## hexagonal Ni₆HfGe₄ in P6̄m2, no. 187
DFT (r2SCAN) results
volume: 13.0 Å³/atom

## monoclinic BiLuO₃ in C2/c, no. 15
GW (G0W0 from r²SCAN) results
calculated least direct gap: 4.80 eV
quasiparticle weight at valence top: 0.77
quasiparticle weight at conduction bottom: 0.82
calculated band gap with spin-orbit coupling: 4.30 eV
calculated least direct gap with spin-orbit coupling: 4.44 eV

## orthorhombic Au₄Ag₄Ba₃ in Immm, no. 71
DFT (r2SCAN) results
states at Fermi level with spin-orbit coupling: 0.31 per eV per atom

## La2YPt3Ge4 in P-4m2
DFT (r2SCAN) results
absorption of a small sphere in water (400 to 700 nm): 16 μm²/μm³
absorption of a small sphere in water (700 to 1350 nm): 6.6 μm²/μm³

## monoclinic BaCm(PO₄)₂ in C2/c, no. 15
DFT (r2SCAN) results
calculated band gap with spin-orbit coupling: 0.00 eV

## triclinic CaMn₂P₄O₁₄ in P1, no. 1
hybrid DFT (HSE06) results
calculated band gap: 2.91 eV

## orthorhombic Pt₅NiV₂ in Pbam, no. 55
DFT (r2SCAN) results
resistivity times mean free path along worst axis: 14.7 ×10⁻¹⁶ Ω m²
spin polarisation of current: 45 %

## LiYI4 in C2/m
hybrid DFT (HSE06) results
calculated least direct gap: 3.08 eV
calculated band gap with spin-orbit coupling: 2.73 eV
calculated least direct gap with spin-orbit coupling: 2.76 eV

## monoclinic Cu₂CeSr₂S₅ in C2/m, no. 12
DFT (r2SCAN) results
quadrupole coupling size (Cu): 9.24 MHz
highest NQR line (Cu): 4.65 MHz

## r-BS in R-3m
r²SCAN+rVV10 results
electron effective mass: 0.45 m_e

## orthorhombic SnGaY₂ in Amm2, no. 38
DFT (r2SCAN) results
elastic constant (C44): 41.9 GPa
elastic constant (C55): 36.2 GPa
elastic constant (C66): 75.2 GPa

## rhombohedral Ga₃CuSc₄ in R3̄m, no. 166
DFT (r2SCAN) results
bulk modulus: 88 GPa